First-principles data

Q: What does r2SCAN give for an O atom (bonded to 2 In and 2 Zn at 1.97 to 2.37 Å) in a-In–Ga–Zn–O with cation ratio In:Ga:Zn = 1:3:6 (non-defective cell, melt-quench realization 6) (remark: such values missed their lab check; a learned potential made the glass)?
A: The electric quadrupole coupling constant C_Q of the O-17 nucleus is -1.68 MHz and the quadrupole asymmetry parameter η is 0.56.

Task: estimate the r2SCAN result for an O atom (neighbours Zn at 2.02 Å (which has 4 O), Zn at 2.08 Å (4 O), In at 2.13 Å (5 O), In at 2.44 Å (6 O), In at 2.45 Å (5 O); 2.45 Å from the defect) at interstitial H (charge -1; as H on metal; nearest metals In at 1.9 Å, In at 1.9 Å, Zn at 2.3 Å, In at 2.7 Å and Ga at 3.3 Å) in a-In–Ga–Zn–O with cation ratio In:Ga:Zn = 3:2:1 (remark: such values missed their lab check; a learned potential made the glass; usually not the lowest form at this charge).
Answer: electric quadrupole coupling constant C_Q of the O-17 nucleus -1.27 MHz and quadrupole asymmetry parameter η 0.39

Q: What does r2SCAN give for an O atom (bonded to 1 In and 2 Ga at 1.80 to 2.18 Å) (the 2nd highest in coupling of 3 such) in amorphous InGaO_x (In/Ga = 1/5) (non-defective cell, melt-quench realization 4) (remark: such values missed their lab check; a learned potential made the glass; the sign means little, as η is near 1)?
A: The electric quadrupole coupling constant C_Q of the O-17 nucleus is 5.22 MHz and the quadrupole asymmetry parameter η is 0.98.

Task: estimate the r2SCAN result for an O atom (bonded to 1 In and 2 Ga at 1.83 to 2.16 Å) in amorphous In-Ga-Zn oxide (In:Ga:Zn = 2:1:1) (defect-free, quenched sample 8) (remark: such values missed their lab check; a learned potential made the glass).
Answer: electric quadrupole coupling constant C_Q of the O-17 nucleus 4.48 MHz and quadrupole asymmetry parameter η 0.40

Task: estimate the LAK on r2SCAN geometries result for an O atom (bonded to 2 In and 2 Ga; 2.55 Å from the defect) at an O vacancy (charge 0; the missing O was bonded to 2 In and 2 Ga; nearest metals In at 1.7 Å, Ga at 1.7 Å, In at 2.1 Å, Ga at 2.9 Å and Ga at 3.6 Å) in amorphous In-Ga oxide (In:Ga = 2:1) (remark: such values missed their lab check; a learned potential made the glass; includes a lasting rearrangement of the glass).
Answer: electric quadrupole coupling constant C_Q of the O-17 nucleus 0.80 MHz

Q: What does LAK on r2SCAN geometries give for an O atom (bonded to 2 In and 1 Ga; 2.92 Å from the defect) at an O vacancy holding one H (charge +1; as H on metal; the missing O was bonded to 2 In, 1 Ga and 1 Zn; nearest metals Ga at 1.6 Å, Zn at 2.1 Å, In at 2.4 Å, In at 2.5 Å and Ga at 3.2 Å) in a-In–Ga–Zn–O with cation ratio In:Ga:Zn = 4:1:1 (remark: such values missed their lab check; a learned potential made the glass)?
A: The electric quadrupole coupling constant C_Q of the O-17 nucleus is 4.85 MHz.

Task: estimate the HSE06 on r2SCAN geometries result for an O atom (bonded to 2 In and 2 Zn; 2.54 Å from the defect) at an O vacancy (charge +2; the missing O was bonded to 2 In and 2 Zn; nearest metals Zn at 2.2 Å, Zn at 2.2 Å, Ga at 2.7 Å, In at 2.8 Å and In at 2.9 Å) in a-In–Ga–Zn–O with cation ratio In:Ga:Zn = 1:1:4 (remark: such values missed their lab check; a learned potential made the glass).
Answer: electric quadrupole coupling constant C_Q of the O-17 nucleus -3.59 MHz

Q: What does LAK on r2SCAN geometries give for an O atom (bonded to 4 In; 3.36 Å from the defect) at an O vacancy (charge +2; the missing O was bonded to 1 In and 3 Zn; nearest metals Zn at 2.2 Å, In at 2.3 Å, Zn at 2.3 Å, Zn at 2.9 Å and Zn at 3.7 Å) in a-In–Ga–Zn–O with cation ratio In:Ga:Zn = 5:1:6 (remark: such values missed their lab check; a learned potential made the glass; includes a lasting rearrangement of the glass)?
A: The electric quadrupole coupling constant C_Q of the O-17 nucleus is -1.57 MHz.

Q: What does r2SCAN give for an O atom (bonded to 2 Ga and 1 Zn; 3.87 Å from the defect) at interstitial H (charge -1; as a hydroxyl; nearest metals Ga at 2.5 Å, Ga at 2.7 Å, Ga at 3.1 Å, Ga at 3.3 Å and Ga at 3.3 Å) in amorphous GaZnO_x (Ga/Zn = 2/1) (remark: such values missed their lab check; a learned potential made the glass; metals trap two of the electrons; includes a lasting rearrangement of the glass)?
A: The electric quadrupole coupling constant C_Q of the O-17 nucleus is 6.21 MHz and the quadrupole asymmetry parameter η is 0.14.

Task: estimate the LAK on r2SCAN geometries result for an O atom (bonded to 1 In, 1 Ga and 1 Zn; 3.60 Å from the defect) at interstitial H (charge +1; as a hydroxyl; nearest metals Ga at 2.4 Å, Ga at 2.5 Å, In at 2.6 Å, Ga at 2.7 Å and In at 3.0 Å) in a-In–Ga–Zn–O with cation ratio In:Ga:Zn = 1:2:1 (remark: such values missed their lab check; a learned potential made the glass).
Answer: electric quadrupole coupling constant C_Q of the O-17 nucleus 5.09 MHz

Task: estimate the LAK on r2SCAN geometries result for an O atom (bonded to 4 In; 3.68 Å from the defect) at interstitial H (charge +1; as a hydroxyl; nearest metals In at 2.4 Å, In at 2.6 Å, In at 2.7 Å, In at 2.9 Å and In at 3.0 Å) in amorphous In2O3 (remark: such values missed their lab check; a learned potential made the glass).
Answer: electric quadrupole coupling constant C_Q of the O-17 nucleus -3.20 MHz

Task: estimate the r2SCAN result for an O atom (bonded to 1 Ga and 2 Zn at 1.83 to 2.00 Å) in amorphous Ga-Zn oxide (Ga:Zn = 1:5) (defect-free, quenched sample 7) (remark: such values missed their lab check; a learned potential made the glass).
Answer: electric quadrupole coupling constant C_Q of the O-17 nucleus -1.85 MHz and quadrupole asymmetry parameter η 0.87